Computed values

HfCp2Me2 adsorbed on dried amorphous SiO2, with strained, exposed Si and 1.4 free OH per nm², coverage 0.69 per nm², reacted: split into HfC11H13 (on O) and CH3 (on Si), 1 Hf-C bond opened
functional: RPBE-D3//r2SCAN+rVV10
remark: the same calculation in r2SCAN+rVV10 missed its lab check; one small patch, and a learned potential made the glass; the surface is metastable, as it has a lower form; other products may be lower
reactive chemisorption energy, gas-phase reference (negative = exothermic): -4.09 eV